reaction Ru(EtCp)(dmpd)* → Ru(EtCp)* + dmpd* on Ru(10-15) precovered with 5.9 CO per nm², 1.69 nm² cell, dmpd: 2,4-dimethylpentadienyl by r2SCAN+rVV10//rev-vdW-DF2 (remark: the same calculation in rev-vdW-DF2 missed its lab check on clean surfaces' barriers; the barrier may be too high, as the path starts above the reactants' lowest state; the clean surface was searched harder than the layer; only an estimate, as no saddle converged) → ΔEa,app (covered − clean), with gas-phase reference states 0.64 eV